DFT results

Calculations on pyrochlore potassium tantalate with r2SCAN yield a decomposition energy ΔEd (compound minus competing phases) of 47 meV per atom.

Calculations on orthorhombic PtRb4 (space group #63) with r2SCAN+rVV10 (remark: with spin-orbit coupling) yield a decomposition energy ΔEd (compound minus competing phases) of 82 meV per atom.

With r2SCAN, we obtain for orthorhombic AlBeO6ScTi (space group #33) a decomposition energy ΔEd (compound minus competing phases) of 6 meV per atom.

With r2SCAN, we obtain for tetragonal C2NiPa (space group #129) a decomposition energy ΔEd (compound minus competing phases) of 31 meV per atom and a density of states at the Fermi level of 0.24 per eV per atom.

With r2SCAN, we obtain for Y2ThRu6 (space group C2/c) a decomposition energy ΔEd (compound minus competing phases) of 24 meV per atom.

Calculations on RuOsGa2Al2 (space group P4/mmm) with r2SCAN yield a decomposition energy ΔEd (compound minus competing phases) of 34 meV per atom and a density of states at the Fermi level of 0.08 per eV per atom.

With r2SCAN, we obtain for AgCrP2S6 (space group P312) a decomposition energy ΔEd (compound minus competing phases) of 33 meV per atom.

Calculations on triclinic BaCaS4SeSnSr2 (space group #1) with r2SCAN+rVV10 yield a decomposition energy ΔEd (compound minus competing phases) of 62 meV per atom.

With r2SCAN+rVV10, we obtain for tetragonal As2I2SnZn2 (space group #115) a decomposition energy ΔEd (compound minus competing phases) of 1 meV per atom.

Calculations on Pb25Mg7Se8S24 (space group R3m) with r2SCAN+rVV10 (remark: with spin-orbit coupling) yield a decomposition energy ΔEd (compound minus competing phases) of 61 meV per atom.

Calculations on orthorhombic NO2Ti2 (space group #71) with r2SCAN yield a decomposition energy ΔEd (compound minus competing phases) of 5 meV per atom and a density of states at the Fermi level of 0.28 per eV per atom.

With r2SCAN0, we obtain for monoclinic O5Rb3Re (space group #14) a decomposition energy ΔEd (compound minus competing phases) of 47 meV per atom.